Simulation summary

Mg4In4Sn (space group I4/mmm) by r²SCAN => minimum magnesium–indium bond distance d$_{min}$ 3.17 Å, minimum magnesium–tin bond distance d$_{min}$ 3.19 Å